rev-vdW-DF2 gives N–Si bond scission of SiN* to N* + Si* over the Si termination of tetragonal WSi2(112) (remark: not checked against measurements; the surface itself rearranges) a reaction energy at infinite separation of the adsorbed species of 0.03 eV.

r²SCAN+rVV10 gives the reaction [C2H2N3]* + HfCl4 → Cl* + [C2H2N3]HfCl3 at a full inhibitor layer of 1,2,4-triazole (bound by triazole + NH2* → C2H2N3* + NH3; 3.4 per nm²), less one molecule per cell, on a-Si3N4 slab terminated by NH2 (4.3 nm⁻²) and NH (4.3 nm⁻²) (surface cell area 1.16 nm²) (remark: not checked against measurements; its edge-sharing tetrahedra may be unusually reactive; one patch of a glass that a learned potential made; the slab has a lower form) an adsorbed-product state energy with respect to the isolated reactants of -0.65 eV and an E(separated products) − E(separated reactants) of 0.14 eV.

RPBE//rev-vdW-DF2 predicts that NHN* dissociation to NH* and N* on HfN(100) with mixed Hf/N termination (remark: not checked against measurements; the program warned about an electronic state) has a reaction energy at infinite separation of the adsorbed species of -0.05 eV.

optB88-vdW//rev-vdW-DF2 predicts that the reaction BC* → B* + C* on Ir(211) (remark: not checked against measurements) has a reaction energy at infinite separation of the adsorbed species of -0.25 eV.

rev-vdW-DF2 predicts that C2H5* dissociation to C2H4* + H* over Al-precovered, Al-terminated RuAl(100) (9.3 adatoms/nm²) (supercell area of 1.07 nm²) (remark: not checked against measurements) has a reaction energy at infinite separation of the adsorbed species of 0.44 eV.

rev-vdW-DF2 gives the reaction CCHCHC(O)CHC* → CHCHC* + CCHCO* on Ru(10-15) (remark: not checked against measurements) a reaction energy at infinite separation of the adsorbed species of -0.38 eV.

rev-vdW-DF2 gives the step Mo(CH2CHCH2)* + H* ⟶ CH3CHCH2* + Mo* on the Mo(111) slab (remark: this method puts whole depositions too far uphill) a reaction energy at infinite separation of the adsorbed species of 0.56 eV.

r²SCAN+rVV10//rev-vdW-DF2 predicts that CH3N(CH3)NH(a) → N(CH3)2(a) + NH(a), TiN(100), N/Ti termination (remark: not checked against measurements) has a reaction energy at infinite separation of the adsorbed species of -0.61 eV.

optB88-vdW//rev-vdW-DF2 predicts that the dissociation of Ti(cyclo[CCHCHCHCHCH])(C6H6)* into Ti(C6H6)* and cyclo[CCHCHCHCHCH]* on the Al-terminated Al3Ti(110) surface (remark: this method puts whole depositions too far uphill) has a reaction energy at infinite separation of the adsorbed species of -0.33 eV.

rev-vdW-DF2 predicts that scission of AlH3Cl* into AlH2Cl* and H* on γ-TiAl(110) terminated by Al (remark: this method puts whole depositions too far uphill; a bond is so stretched that an adsorbate may be little more than its pieces) has a reaction energy at infinite separation of the adsorbed species of -0.30 eV.

optB88-vdW//r²SCAN+rVV10 gives the reaction N-H* + Ru(chd)(CO)3 → N-Ru(CO)3(chd·H)* (with further changes of bonds; Ru(chd)(CO)3 = tricarbonyl(1,3-cyclohexadiene)ruthenium) on AlN(0001) surface terminated by NH2 on three quarters of the top Al and by NH3 on the remaining quarter (surface cell area 1.00 nm²) (remark: not checked against measurements; includes a surface proton's move; other bonds change too; the polar slab has an unscreened field) an adsorbed-product state energy with respect to the isolated reactants of 1.28 eV.

rev-vdW-DF2 predicts that CCH2CH2CH(O)CHC* → CCHCH2CH(O)CHC* + H* on W(110) (remark: not checked against measurements) has a reaction energy at infinite separation of the adsorbed species of -0.24 eV.

rev-vdW-DF2//r²SCAN+rVV10 gives the reaction [C4H12NSi]* + Ru(chd)(CO)3 → [C4H12NSi]Ru(chd)(CO)2* + CO (Ru(chd)(CO)3 = tricarbonyl(1,3-cyclohexadiene)ruthenium) at a full inhibitor layer of bis(dimethylamino)dimethylsilane (bound by SiMe2(NMe2)2 + H* → SiC4H12N* + C2H7N; 2.1 per nm²) on amorphous SiO2 surface with an OH density of 4.1 nm⁻² (surface cell area 1.45 nm²) (remark: not checked against measurements; one patch of a glass that a learned potential made; the slab has a lower form) an adsorbed-product state energy with respect to the isolated reactants of 0.77 eV.

optB88-vdW//rev-vdW-DF2 predicts that the reaction PH2* → PH* + H* on Si-terminated NiSi2(111) (remark: not checked against measurements) has a reaction energy at infinite separation of the adsorbed species of -0.11 eV.

rev-vdW-DF2 gives the elementary step CH3C(C)CH3* + * → CH3C(C)CH2* + H* on TaSi2(10-12) with Si termination (remark: not checked against measurements; the surface itself rearranges) a reaction energy at infinite separation of the adsorbed species of -0.24 eV.

HSE06-D3(BJ)//r²SCAN+rVV10 gives the reaction O-H* + AlMe3 → O-AlMe2* + CH4 (AlMe3 = trimethylaluminium) at a full inhibitor layer of acetic acid (bound by AcOH + OH* → C2H3O2* + H2O; 5.4 per nm²) on amorphous Al2O3 surface with an OH density of 7.2 nm⁻² (surface cell area 1.11 nm²) (remark: not checked against measurements; one patch of a glass that a learned potential made; the reference layer relaxed to a lower form; the slab has a lower form) an adsorbed-product state energy with respect to the isolated reactants of -0.26 eV and an E(separated products) − E(separated reactants) of -1.86 eV.